Calculated properties

Q: What does r2SCAN meta-GGA give for an ordered alloy with Zn substituting for 1 of 16 Ru atoms in ruthenium (Ru) in No. 194 (neutral Ru15Zn cell of symmetry P-6m2) (remark: good to about 1 Å³)?
A: The (V_alloy − V_host) per Zn atom is 0.4 Å³.